Simulation summary

1. RaAgF4 in I4/mcm: DFT-r2SCAN Neel temperature 3.6 K, mean field temperature 5.4 K, Curie Weiss temperature -8.0 K, magnon bandwidth 4.4 meV, fastest magnon speed 3.1 km/s, slowest magnon speed 1.1 km/s